DFT results

| crystal | case | method | remark | shortest Cu-Cu distance within the cluster [Å] | shortest distance to a surface N atom [Å] | net Bader charge on the cluster [e] | net Hirshfeld spin moment on the cluster [μB] | adhesion energy against the free cluster frozen in this shape (positive if bound) [eV] |
|---|---|---|---|---|---|---|---|---|
| a 4-atom Cu cluster on α-cristobalite SiO2(101) with 4.9 NH2 per nm² | lowest flat-lying form | r²SCAN+rVV10 | may include a change of the surface itself; the surface is metastable, as it has a lower form; the flat form isn't level | 2.27 | 2.05 | -0.09 | 0.0 | 2.64 |